Computed values

clean InP(110) slab, surface P atom (bonded to H and 3 In; 0.4 Å below the adsorbate-free surface's top heavy atom) beside reacted HBr (split into Br (on In) and H (on P)), at a coverage of 0.68/nm²
functional: r2SCAN ΔSCF on r2SCAN+rVV10 geometries
remark: its lab check passed, but had no case like this; other products may be lower
P 2p3/2 XPS peak position on a binding-energy scale zeroed at the adsorbate-free surface's vacuum level and calibrated with one measured line: 134.20 eV
P 2p3/2 core-level shift with respect to the substrate line: 0.88 eV
initial-state contribution to the substrate-referenced phosphorus 2p3/2 binding-energy shift: 0.49 eV
screening component of the substrate-referenced phosphorus 2p3/2 binding-energy shift: 0.39 eV

SiHI2_ad → SiHI_ad + I_ad on PtSi (011) (Si-terminated, axes b < a < c)
functional: optB88-vdW//rev-vdW-DF2
remark: the same calculation in rev-vdW-DF2 missed its lab check; the saddle has no imaginary mode on a rigid slab
barrier height from the adsorbed reactant to the transition state: 0.20 eV

amorphous multicomponent oxide with In, Ga and Zn cations in a mole ratio of 1:2:1, O atom (bonded to 3 Ga and 1 Zn; 3.13 Å from the defect) at an O vacancy (charge +2; the missing O was bonded to 2 Ga and 1 Zn; nearest metals Zn at 2.2 Å, Ga at 2.3 Å, Ga at 2.6 Å, Zn at 3.3 Å and Zn at 3.5 Å)
functional: LAK on r2SCAN geometries
remark: such values missed their lab check; a learned potential made the glass
¹⁷O quadrupole coupling constant (C_Q): 4.83 MHz

homogeneous gas-phase protolytic reaction between TaF5 and CH3OH producing Ta(CH3O)F4 and HF
functional: ωB97M-V//ωB97X-D3(BJ)
κ_Eck at 100 °C for the highest-lying TS: 1
κ_Eck at 200 °C for the highest-lying TS: 1
κ_Eck at 300 °C for the highest-lying TS: 1
κ_Eck at 400 °C for the highest-lying TS: 1

bare Mo(110), reaction [C2H5O]* + Mo(cht)(CO)3 → [C2H5O]Mo(cht)(CO)2* + CO (Mo(cht)(CO)3 = tricarbonyl(cycloheptatriene)molybdenum) at a full inhibitor layer of ethanol (bound by EtOH → C2H5O* + ½ H2; 5.9 per nm²), less one molecule per cell,, 1.54 nm² cell, gas at 10 Pa
functional: transition-state theory on r2SCAN+rVV10
remark: not checked against measurements; from a constrained structure, not a true saddle; the reference layer relaxed to a lower form; the top may be a constrained point on the way into the layer; with estimated vibrations
log10(ν / s⁻¹) of the reaction out of the adsorbed state at 250 °C: 10.1
lg(k/s⁻¹) for the reaction starting from the adsorbed state, 250 °C: -1.2

Si28B24N54C8H10 model of amorphous SiBCN with 8 at.% hydrogen, reaction Si-N + HF → Si-F + H-N of one molecule with one Si-N bond, min. found across such bonds
functional: rev-vdW-DF2 on r2SCAN+rVV10 geometries
remark: the same calculation in r2SCAN+rVV10 missed its lab check on reaction energies; the glass is a bond-switching model; this glass's gap and easiest reactions may be those of defects
ΔE_rxn (vs. free molecule + empty glass, negative = favourable): -2.66 eV

F at the Σ9 (221)[1-10] symmetric tilt grain boundary in fcc Ir, one solute atom per 0.89 nm²
functional: DFT (PBEsol)
remark: only its sign in r2SCAN was checked against measurements
solute-induced change in the work of separation per solute atom in the Rice-Wang model, lowest-energy site on either fracture surface (negative = embrittling): -3.34 eV

pristine Ru(0001), reaction Ru(EtCp)2 → C14H17Ru* + H* (by C-H scission; Ru(EtCp)2 = bis(ethylcyclopentadienyl)ruthenium) at a full inhibitor layer of hexanethiol (bound by HexSH → C6H13S* + ½ H2; 5.7 per nm²), less one molecule per cell,, cell footprint 1.57 nm²
functional: optB88-vdW//r2SCAN+rVV10
remark: not checked against measurements
transition-state level, with the zero of energy at the separated reactants: 1.11 eV
activation energy Ea referenced to the adsorbed state: 1.87 eV
change in transition-state energy on inhibition, inhibited minus uninhibited, most favourable site on each surface: 2.79 eV
ΔE, separated reactants → adsorbed products: 0.28 eV

methylated amorphous SiO2 (a model of SiOCH), with 2.8 Si-CH3 and 1.4 OH per nm², reaction O-[C3H9Si]* + RuCp2 → O-Ru(C5H5)* + [C3H9Si]C5H5 (RuCp2 = bis(cyclopentadienyl)ruthenium) at a full inhibitor layer of (dimethylamino)trimethylsilane (bound by SiMe3(NMe2) + H* → SiC3H9* + C2H7N; 0.7 per nm²), 1.45 nm² cell
functional: optB88-vdW//r2SCAN+rVV10
remark: not checked against measurements; a higher saddle may lie on the way; from a constrained structure, not a true saddle; one patch of a glass that a learned potential made; the slab may have a lower form
transition-state level, with the zero of energy at the separated reactants: 2.69 eV
activation energy Ea referenced to the adsorbed state: 3.48 eV

InSe (monolayer, freestanding) with NH in place of one selenium atom
functional: hybrid DFT (HSE06)
remark: a lower bound, as the guest's own compounds aren't counted; not checked against measurements
ΔHf of the neutral defect, In-rich, N referenced to N2 gas and H to H2 gas: -0.29 eV
ΔHf of the neutral defect, Se-rich, N referenced to N2 gas and H to H2 gas: 1.00 eV

TiN (100), bare, RuO4 adsorbed on a full inhibitor layer of 1,3-dimethylimidazol-2-ylidene (bound by IMe → C5H7N2* + ½ H2; 3.4 per nm²), less one molecule per cell,, cell footprint 1.78 nm²
functional: rev-vdW-DF2//r2SCAN+rVV10
remark: not checked against measurements; its electronic state is in doubt
molecular ΔE_ads (negative for binding): -6.17 eV

amorphous multicomponent oxide with In, Ga and Zn cations in a mole ratio of 1:4:1, 13 O atoms (those within 4 Å of the defect) at an O vacancy (charge 0; the missing O was bonded to 3 Ga; nearest metals Ga at 1.5 Å, Ga at 1.7 Å, Ga at 2.3 Å, Ga at 3.1 Å and Zn at 3.1 Å)
functional: DFT (r2SCAN)
remark: not checked against measurements; a learned potential made the glass
mean O 1s binding energy shift in the initial-state approximation, relative to the same atoms without the defect: 0.01 eV

periodic stack of TiO2 and SiO2 (001) layers sharing one rutile lattice, period of 5 + 1 cation planes, zero-stress cell, C2/m symmetry, axes of the ideal rutile cell with a ≤ b, single domain, constant strain, T = 0 K
functional: r2SCAN+rVV10 with PBEsol's Born charges and ε∞
remark: this method missed its lab check; undoped rutile TiO2 comes out much too soft
lowest principal value of the static dielectric constant κ: 77.6
middle eigenvalue of ε_static: 78.9
maximum principal static relative permittivity: 121

Cu2O(100) surface bearing 5.6 bridging OH groups per nm², representing the native oxide of copper, reaction [C2H5O]* + HfCl4 → Cl* + [C2H5O]HfCl3 at a full inhibitor layer of ethanol (bound by EtOH + OH* → C2H5O* + H2O; 5.6 per nm²), A = 1.43 nm², P = 10 Pa
functional: transition-state theory on HSE06-D3(BJ)//r2SCAN+rVV10
remark: not checked against measurements; a higher saddle may lie on the way; an unconfirmed saddle; with estimated vibrations
Arrhenius activation energy Ea with the adsorbed state as initial state, T = 250 °C: 0.76 eV
lg(k/s⁻¹) for the reaction starting from the adsorbed state, 250 °C: 5.2
base-10 logarithm of the reactive sticking coefficient, 250 °C: -8.0

pristine Pt(111), reaction Ru(tmm)(CO)3 → Ru(tmm)(CO)2* + CO* (Ru(tmm)(CO)3 = tricarbonyl(trimethylenemethane)ruthenium), cell footprint 1.07 nm²
functional: r2SCAN+rVV10
remark: its electronic state is in doubt
q_Bader of the reacting Ru atom at the transition state: 0.70 e
q_Bader of the reacting C atom at the transition state: 1.04 e

RuAl (Pm-3m), free-standing 0.43 nm thick (111) film, 5 atomic layers, both faces Al-terminated
functional: PBEsol on rescaled r2SCAN geometries
remark: functionals differ widely on its moments
largest local magnetic moment on any atom: 0.00 μB

initially bare bixbyite In2O3(111), after adsorbing 13.5 H per nm², 1.78 nm² cell
functional: r2SCAN+rVV10
remark: a rebuilt layer, which a real surface needn't reach; electrons probably enter the slab's conduction band, so it's sensitive to the cell and method; from a provisional projection
mean ICOHP of the intact In–O back bonds before modification, for surface In bonded to 1 H of the added atoms: -3.75 eV
average In-O back-bond ICOHP after surface modification (unbroken bonds, surface In with 1 added H): -3.29 eV

atomic Cl adsorbed on clean Rh(111), surface coverage 1.01 /nm²
functional: r2SCAN+rVV10
E_def,surf: 0.10 eV
interaction energy of the deformed adsorbate and surface: -3.88 eV
Ec^nl contribution to E_ads: -0.20 eV
ZPE change on adsorption: 0.03 eV
maximum harmonic frequency of the adsorbate: 266 1/cm

wurtzite BeO (P63mc), interstitial Li, charge +1, no free-carrier scattering, averaged over directions
functional: r2SCAN + T-matrix and Boltzmann transport
remark: this method missed its lab check on dopants that give free carriers; the defect's scattering is probably a little low
kL (300 K, defect conc. 1e17 cm⁻³): 353 W/(m·K)
lattice component of the thermal conductivity at 300 K with 1 × 10¹⁸ defects per cm³: 351 W/(m·K)
κL at 300 K with 1 × 10¹⁹ defects/cm³: 328 W/(m·K)
phonon thermal conductivity at 300 K and a defect density of 1 × 10²⁰ cm⁻³: 233 W/(m·K)
κ_lat(300 K) at a defect concentration of 1×10²¹ cm⁻³: 124 W/(m·K)

one Nb atom on a perfect, vacancy-free 1T-TiS2 ML sheet (freestanding)
functional: rev-vdW-DF2 on r2SCAN+rVV10 geometries
remark: the same calculation in r2SCAN+rVV10 missed its lab check; a lower state that displaces an atom of the sheet isn't counted
maximum binding energy over all sites, relative to the free atom (positive = bound): 6.84 eV

gaseous AsO, name: arsenic monoxide
functional: B2GP-PLYP-D3(BJ)//ωB97X-D3(BJ)
remark: not checked against measurements
vertical ionization potential: 8.25 eV
adiabatic ionization energy (AIE): 8.26 eV
vertical electron affinity EA_v: 1.08 eV
EA_adiab: 1.24 eV
vertical detachment energy (VDE) of the anion: 1.26 eV

Si(100)-2×1 saturated with one NH2 and one H per dimer (NH2 groups aligned on one side of the row), band of the Si-N stretch of NH2 bonded to Hf and Si (one mode per cell) at the reacting site after the step N-H* + HfCl4 → N-HfCl3* + HCl, cell covering 1.2 square nanometres
functional: rev-vdW-DF2
remark: the product may have lower forms
mean length of the bonds involved in the stretch: 1.849 Å

a-InZnO (In:Zn = 1:5), O atom (bonded to 1 In and 3 Zn; 3.33 Å from the defect) at interstitial H (charge -1; as a hydroxyl; nearest metals Zn at 2.3 Å, Zn at 2.3 Å, Zn at 2.6 Å, Zn at 2.7 Å and Zn at 2.9 Å)
functional: HSE06 on r2SCAN geometries
remark: such values missed their lab check; a learned potential made the glass; it may ionize in a larger cell; metals trap two of the electrons, and in HSE06 such forms are almost never as stable as charge +1
¹⁷O quadrupole coupling constant (C_Q): 2.85 MHz

Al-substituted 4H-SiC (P63mc, 2.78% of Si atoms replaced, dopant density 1.3×10²¹ cm⁻³), charge-neutral periodic doping, hexagonal site bonded to 4 carbon atoms, cell fixed to the undoped r2SCAN lattice, dopant site symmetry 3m, no spin-orbit interaction
functional: TASK on r2SCAN geometries
remark: not checked against measurements; another form is close in energy, and other methods may prefer it
root-mean-square matrix element for hole scattering by dopants, multiplied by the cell volume, at wavevector transfer 0.79 Å⁻¹ and 0.27 eV from the band edge: 68 eV Å³